Computed values

## Co3Fe2Mn (space group #123)
PBEsol+SOC results
net spin moment: 2.3 μB/atom

## MgLa2TiO6 (space group R-3)
HSE results
E_form: -3.4 eV per atom

## AuPd3 (space group #139), biaxial ε∥ = -1.5%, (100) plane
LDA (VWN) results
average DOS within approximately ±0.2 eV of the Fermi level: 1.605 states/eV per atom
avg. Fermi velocity vF: 2.388 10⁵ m/s

## AlGa3NAs3 (space group Pm)
GGA-PBEsol results
lowest zone-center optical phonon frequency (negative if imaginary): 66.44 cm⁻¹

## MgBa2SbO6 (space group #225)
SevenNet-0 (machine-learned potential) results
Voigt–Reuss–Hill shear modulus: 49.72 GPa
aggregate Young's modulus Y (VRH): 128.6 GPa
elastic stiffness c11: 154.6 GPa
elastic stiffness c12: 78.52 GPa
elastic stiffness c44: 59.50 GPa
Poisson's ratio (Hill): 0.294

## AlMoTaTi3 (space group #139)
vdW-DF-C09 results
remark: doubtful: it includes the strain energy of another functional's geometry
E_form: -0.1 eV per atom

## Ga2RaBr6 (space group #146)
HSE06+D3(BJ) results
calculated min. direct gap: 4.198 eV
Voigt–Reuss–Hill shear modulus: 3.15 GPa
aggregate Young's modulus Y (VRH): 8.53 GPa
elastic stiffness c11: 14.95 GPa
elastic stiffness c12: 8.33 GPa
elastic stiffness c13: 5.50 GPa

## AlZnMgSr (space group #216), under an applied pressure of 1.5 GPa
WC results
average DOS within approximately ±0.2 eV of the Fermi level: 0.326 states/eV per atom
avg. Fermi velocity vF: 8.768 10⁵ m/s

## R-Nb2O5 (space group C2/m)
HSE results
calculated min. direct gap: 4.431 eV
experimental value: Nb2O5 (orthorhombic, Pbam): band gap 3.5 eV

## Be4Hg2S3Se3 (space group #156)
SevenNet-0 (machine-learned potential) results
bulk elastic modulus: 60 GPa

## Ga3AlSc4 (space group #8), under an applied pressure of 10 GPa
LDA results
average DOS within approximately ±0.2 eV of the Fermi level: 1.029 states/eV per atom

## InTaO2 (space group #166)
HISS results
lowest zone-center optical phonon frequency (negative if imaginary): 41.89 cm⁻¹